formula  symmetry  experiment  method  bulk modulus [GPa]
hexagonal V2CN  P6_3/mmc  -  r2SCAN meta-GGA  327
trigonal NaSn2F9  P-3c1  -  r2SCAN meta-GGA  18
rhombohedral Ba3(PO4)2  R-3m  -  r2SCAN meta-GGA  80
Ag15Pd2Ir15S32  P2/m  -  r2SCAN meta-GGA  107
BaPbS4  C2  -  r2SCAN meta-GGA  37
cubic Ca3ZnO  Pm-3m  -  GGA-PBEsol  51
monoclinic Sc8ThGe2S8  P2/m  -  r2SCAN meta-GGA  85
K8Sr8Sn8HCl39  P1  -  r2SCAN+rVV10  27
rhombohedral Sr2Mg2Sb2Te  R-3m  -  r2SCAN+rVV10  41
ε-Fe5Al8  -  -  r2SCAN meta-GGA  133
rhombohedral Cu3HfTa3O12  R-3  -  r2SCAN meta-GGA  227
monoclinic Ba7Ca8AgO16  Pm  -  r2SCAN meta-GGA  80
rhombohedral Sr6Ta5O18  R-3  -  r2SCAN meta-GGA  144
trigonal Cr2ZrTe4  P-3m1  -  r2SCAN+rVV10  42
rhombohedral Na2Sr3LaCuZn4Si5  R3m  -  r2SCAN+rVV10  50
PdF2-type NiF2  Pa-3  NiF2 (P42/mnm): bulk modulus 120.7 GPa (adiabatic)  r2SCAN+U  140
orthorhombic Sc7O6N2  Cmcm  -  r2SCAN meta-GGA  189
orthorhombic NaAlO2  Pnma  -  r2SCAN+rVV10  94
BaSe3S4  P3  -  GGA-PBEsol  18
trigonal MgInAsTe  P3m1  -  r2SCAN+rVV10  48
hexagonal HfNiPd2  P6_3/mmc  -  r2SCAN meta-GGA  197
cubic Zr13Nb3N16  Pm-3m  -  r2SCAN meta-GGA  270
tetragonal Fe8BeBAs4  I422  -  r2SCAN meta-GGA  118
orthorhombic CsPt2Cd3  Cmcm  -  r2SCAN meta-GGA  52
Hf2Zr4Pb2SnC4  R3m  -  r2SCAN meta-GGA  110
rhombohedral LiBiO3  R-3  -  r2SCAN meta-GGA  68
ZnIn2SnN4  Pmn21  -  r2SCAN meta-GGA  145
Hf2Al3C4  P63/mmc  -  r2SCAN meta-GGA  207
hexagonal Hf11Sn2N10  P6_3/mmc  -  r2SCAN meta-GGA  202
monoclinic NaGdZn6Ni12O32  Cm  -  r2SCAN+U  162
hexagonal Ti2PbB2  P-6m2  -  GGA-PBEsol  154
CsCl-type ScPt  -  -  r2SCAN meta-GGA  151